Simulation summary

| compound | symmetry | system | theory | remark | surface formation energy [J m-2] |
|---|---|---|---|---|---|
| Hf2Ta4Rh5Ir2Sb7 | C2 | (10-1) surface | r²SCAN | - | 1.80 |
| ordered BeTe0.5Se0.5 | #26 | (120) surface plane | r²SCAN+rVV10 | - | 0.54 |
| Ga2 Mg1 Te4 | #7 | (010) surface plane | r²SCAN | - | 0.29 |
| Cu1 Mn3 | #129 | (103) surface plane | r²SCAN | - | 1.75 |
| Ta4Pt5Ge5 | I-4 | (132) surface | r²SCAN | may be polar | 1.99 |
| GeTa4Te4 | Pbam | (110) surface | r²SCAN+rVV10 | - | 0.16 |
| ordered SnTe0.125S0.875 | #146 | (11-20) surface plane | r²SCAN+rVV10 | - | 0.37 |
| Al2 Be1 Co3 | #123 | (203) surface plane, non-spin-polarized | r²SCAN | - | 2.91 |
| La23 O48 Ru1 | #6 | (010) surface plane | r²SCAN | - | 0.95 |
| Ag1 F4 Pd1 | #12 | (100) surface plane | r²SCAN | - | 0.20 |
| Cu2 Ir1 Rh1 | #99 | (103) surface plane | r²SCAN | - | 2.09 |
| LiCu3AlSbO6 | C2 | (110) surface | r²SCAN | may be polar | 1.14 |
| Bi4 Br10 Ca12 Se2 Sr1 | #139 | (301) surface plane | r²SCAN | - | 0.40 |
| Pt2 Sc2 Sn1 Te1 | #115 | (101) surface plane | r²SCAN+rVV10 | may be polar | 1.47 |
| Y2Pd | I4/mcm | (101) surface | r²SCAN | - | 1.02 |
| Sr3Ru4O12 | I4/mmm | (001) surface | r²SCAN | - | 1.14 |